DFT results

monoclinic Rb2VI4Cl2 (space group C2/m, no. 12) | DFT-HSE06 | maximum magnitude of the atomic-sphere moment μ(V): 1.01 Bohr magnetons
monoclinic La6C2O2N (space group C2/m, no. 12) | DFT-r2SCAN (remark: metallic, and in good metals electrons carry most of the heat) | bulk-to-shear modulus ratio: 1.78 | P-wave velocity VP: 4.75 km/s | transverse sound velocity: 2.69 km/s | Debye sound velocity vD: 2.99 km/s | Debye temperature: 324 K | glass limit of κ_lat: 0.75 W m-1 K-1
tetragonal Sr2Mg4InSn3 (space group P-4m2, no. 115) | DFT-r2SCAN | wavelength of the reflectance dip: 640 nm | R_min at the reflectivity dip: 41 %
CoGa3 (space group Cmcm) | DFT-r2SCAN | magnetic moment: 0.00 μB per atom
Y2MgSnC (space group P4/mmm) | DFT-r2SCAN | mean Y Bader volume: 16.2 Å3 | mean Mg Bader volume: 6.8 Å3 | mean Sn Bader volume: 45.5 Å3 | mean C Bader volume: 22.5 Å3
BaAg6Au6 (space group Immm) | DFT-r2SCAN | mean Ba Bader volume: 24.7 Å3 | mean Ag Bader volume: 18.3 Å3 | mean Au Bader volume: 20.5 Å3
tetragonal Cr2Ni9Zn (space group P4/mmm, no. 123) | DFT-r2SCAN | C_abs/V of a small sphere in water (400–700 nm): 11 μm²/μm³ | C_abs/V of a small sphere in water (700–1350 nm): 2.9 μm²/μm³
Ba2CuTi2F14 (space group C2/c) | r²SCAN+U | mean Bader charge on barium atoms: 1.78 e | mean Bader charge on copper atoms: 1.44 e | mean Bader charge on titanium atoms: 2.57 e | mean Bader charge on fluorine atoms: -0.72 e
orthorhombic MnCoAs (space group Pnma, no. 62) | DFT-r2SCAN | Co quadrupolar coupling magnitude: 14.3 MHz | highest nuclear quadrupole resonance frequency of cobalt: 2.88 MHz | arsenic electric field gradient (Vzz): 4.50 ×10²¹ V/m² | EFG asymmetry parameter η at the As site: 0.67 | As quadrupolar coupling magnitude: 33.8 MHz | highest nuclear quadrupole resonance frequency of arsenic: 18.2 MHz
orthorhombic Hf2MoB2 (space group Immm, no. 71) | DFT-r2SCAN | 5d-projected local density of states at the Fermi level per eV per hafnium atom: 0.52 | 4d-projected local density of states at the Fermi level per eV per molybdenum atom: 0.50 | 2p-projected local density of states at the Fermi level per eV per boron atom: 0.16
triclinic C34H20N2O8 (space group P-1, no. 2) | DFT-HSE06 | calculated electronic band gap: 1.51 eV
AgMgF6 (space group P-31c) | DFT-r2SCAN | volume: 12.2 Å^3/atom
rhombohedral Sr7Nb6O21 (space group R-3, no. 148) | DFT-r2SCAN | hyperbolic bandwidth: 0.29 eV | mean imaginary part of the interband dielectric function from 800 to 2500 nm: 6.5
orthorhombic HoAsS (space group Pnma, no. 62) | DFT-r2SCAN | mean Ho Bader volume: 14.9 Å3 | mean As Bader volume: 22.0 Å3 | mean S Bader volume: 24.3 Å3
monoclinic SnSbBS4 (space group P2_1, no. 4) | r²SCAN+rVV10 | band gap pressure coefficient: -176 meV/GPa | calculated band gap volume deformation potential: 3.35 eV | calculated dE_g^dir/d ln V: 3.02 eV | modulus of hydrostatic compression: 19.0 GPa
CaY2F8 (space group C2/m) | DFT-r2SCAN | ΔE(VB1–VB2): 0.02 eV
monoclinic Ti2Pd4Cu3 (space group C2/m, no. 12) | DFT-r2SCAN | wavelength of the reflectance dip: 570 nm | R_min at the reflectivity dip: 53 %
triclinic Mn3TiO6 (space group P1, no. 1) | r²SCAN+U | hole mass 18° off [1−11]: 2.7 mₑ | hole mass 6° off [10−1]: 3.5 mₑ | hole mass 2° off [111]: 9.8 mₑ
triclinic P2S7 (space group P-1, no. 2) | r²SCAN+rVV10 | elastic stiffness C11: 22.2 GPa | elastic stiffness C12: 6.6 GPa | elastic stiffness C13: 9.6 GPa | elastic stiffness C22: 33.3 GPa | elastic stiffness C23: 5.7 GPa | elastic stiffness C33: 24.8 GPa
triclinic C12H12N10NiO4S2 (space group P-1, no. 2) | r²SCAN+rVV10 | shear modulus: 6.6 GPa | Young's modulus of elasticity: 17.7 GPa | Poisson's ratio (μ): 0.33 | mass density: 1.80 g cm⁻³ | modulus of hydrostatic compression: 15.5 GPa | elastic anisotropy index Aᵁ: 6.5
monoclinic CsSe2IO8 (space group C2/m, no. 12) | DFT-r2SCAN | ΔE(VB1–VB2): 0.50 eV
cubic SrHg (space group Pm-3m, no. 221) | DFT-r2SCAN | number of electrons in occupied 5d states per Hg atom: 10 | occupied Hg 5d band center relative to the Fermi level: -7.50 eV
monoclinic K2BaPaTe4 (space group P2/m, no. 10) | r²SCAN+rVV10 | number of electrons in occupied 3p states per K atom: 6.0 | occupied K 3p band centre relative to the VBM: -14.31 eV | number of electrons in occupied 5p states per Ba atom: 6.0 | occupied Ba 5p band centre relative to the VBM: -13.25 eV | number of electrons in occupied 6d states per Pa atom: 2.4 | number of electrons in occupied 5f states per Pa atom: 1.8
Ag2NiPdF6 (space group P-1) | r²SCAN+U | elastic stiffness C24: 4.4 GPa | elastic stiffness C25: 0.9 GPa | elastic stiffness C26: -12.0 GPa | elastic stiffness C34: 4.0 GPa | elastic stiffness C35: 16.6 GPa | elastic stiffness C36: -1.6 GPa